First-principles data

Compound & Case & Theory & Remark & Result \\
\hline
reduced-density amorphous InGaZnO$_4$ (ρ = 4.75 g cm⁻³) & In atom (bonded to 5 O at 2.03 to 2.28 Å), defect-free, quenched sample 1 & LAK on r²SCAN geometries & such values missed their lab check, which had only other elements; a learned potential made the glass & ¹¹⁵In quadrupole coupling C_Q (eQV_zz/h) 229 MHz \\
the first transition state in the aqueous cleavage of the Si-H bond of SiH2(GeH3)-H (a cluster model of SiGe) by F⁻ & 3 further explicit waters, etchant at 1 mol/L, associative path; at this point: Si-F forms & B3LYP-D4/C-PCM & - & Si–H(leaving group) distance 1.481 angstrom; magnitude of the unstable-mode frequency 114 cm⁻¹; forming Si–F bond distance 2.167 angstrom; angle between the incoming and leaving groups at the reaction center 81 degrees \\